DFT results

compound & symmetry & system & experiment & method & result \\
\hline
indium monoarsenide (InAs) & P4$_{2}$/mnm, #136 & (001) surface, t$_{film}$ = 6.5 Å & InAs (zincblende, F-43m): electron affinity = 4.9 eV (298 K) & mTASK & electron affinity χ 3.82 eV \\
Hf$_{2}$CSb & P6$_{3}$/mmc, #194 & neutral $\mathrm{V_{Hf}}$ defect, simulation box of 32 atoms & - & PBEsol & density of states within about 0.4 eV of the Fermi energy 0.427 states/eV per atom \\
PbPt$_{5}$Si & P4/mmm, #123 & neutral $\mathrm{Pt_{Si}}$ defect, simulation box of 28 atoms & - & HSE06 & density of states within about 0.4 eV of the Fermi energy 0.387 states/eV per atom \\
Sr2NiPt3SiGe3 & P-4m2 & - & - & MACE-MPA-0 (machine-learned potential) & enthalpy of mixing ΔH$_{mix}$ from the P$\bar{4}$m2 end members Sr$_{2}$NiPt$_{3}$Si$_{4}$ and Sr$_{2}$NiPt$_{3}$Ge$_{4}$ 6.527 meV per atom \\
ErLiS$_{2}$ & R$\bar{3}$m, #166 & - & - & MS-PBEl & largest atomic spin magnetic moment 2.855 μ_B \\
Zr2NiGe2 & C2/m & - & - & PET-OMat-S (machine-learned potential) & frequency of the lowest Γ-point optical mode (negative values denote imaginary frequencies) 96.83 cm-1 \\
MnFeAl2 & I-4m2 & neutral Fe-on-Mn antisite, 36-atom cell, from the pure elements & - & r²SCAN & ΔE$_{f}$ 0.11 eV \\
alpha-PdTi & - & (100) surface, t$_{film}$ = 13.6 Å & - & r²SCAN & surface energy 1.88 J/m² \\
InGaAl10Sb2As10 & Fmm2 & - & - & r²SCAN & crystal density 4.125 g/cm³; average distance from each atom to its closest neighbor 2.489 Å; unit cell dimension a 8.191 Å; b lattice parameter 8.202 Å; lattice parameter c 34.68 Å; average bond length from In to its 4 closest atoms 2.677 Å \\
GaZnCa$_{6}$ & I4/mmm, #139 & neutral $\mathrm{Ga_{Zn}}$ defect, simulation box of 32 atoms & - & SOGGA & density of states within about 0.4 eV of the Fermi energy 0.849 states/eV per atom \\
GaMnMoN & P$\bar{3}$m1, #164 & - & - & LDA & density of states within about 0.4 eV of the Fermi energy 0.645 states/eV per atom; spin polarization near the Fermi level -29.27 %; largest atomic spin magnetic moment 1.797 μ_B \\
CaYPd6 & P4/mmm & - & - & r2SCAN+SOC & density of states within about 0.4 eV of the Fermi energy 0.660 states/eV per atom \\